MgNiIr2 (C2/m) by r2SCAN + spin-orbit coupling → magnetic anisotropy constant 0.40 MJ/m³, magnetic anisotropy energy 0.14 meV per magnetic atom
BaPb2Te3 (Immm) by r2SCAN+rVV10 shifted to the HSE06 gap → direct absorption at 589 nm 12 per μm, efficiency of an ideal solar cell 0.5 μm thick by direct absorption 21.4 %
Ba8IrAgAu2 (P2/m), 197Au Mössbauer spectrum by r2SCAN meta-GGA → quadrupole splitting (Au) 0.75 mm/s, field gradient Vzz (Au) 6.89 ×10²¹ V/m², field gradient's asymmetry (Au) 0.43
Sr5Ge2N6 (C2/c, No. 15), hole-type charge carriers by HSE06 + spin-orbit coupling → Seebeck coefficient at 600 K (doping 1e+21 per cm³) 121 μV/K
NiRh2F11 (Iba2) by r2SCAN+U+rVV10 → site moments (Ni) 1.76 μB, site moments (Rh) 0.74 μB
manganese iron oxide (Mn2FeO4) (C2/c, No. 15) by HSE06 hybrid DFT → theoretical least direct gap 2.24 eV
rhombohedral perovskite LaAlO3, Mg–Sr defect pair (Mg_Al–Sr_La) by HSE06 hybrid DFT (remark: a level of Mg_Al–Sr_La may be missing) → transition level above valence band (0/-2) 0.56 eV, transition level below conduction band (0/-2) 4.91 eV
VMnAl intermetallic (P4/nmm, No. 129) by r2SCAN + spin-orbit coupling → magnetic anisotropy constant 0.071 MJ/m³, magnetic anisotropy energy 0.0092 meV per magnetic atom